Computed values

With r²SCAN-L, we obtain for tetragonal HgZn4Te4S in I-4 (remark: doubtful: it includes the strain energy of another functional's geometry) a mixing energy relative to HgZn4S5 and HgZn4Te5 in the I-4 structure of 16.67 meV atom⁻¹.